Formula  Symmetry  Functional  Longitudinal sound speed in the polycrystalline material [km s⁻¹]  Polycrystalline shear wave velocity [km s⁻¹]  θD from elastic constants [K]
ordered Nb3Te0.5Se0.5  Pm-3  HSE12s+SOC  5.767  3.240  415.1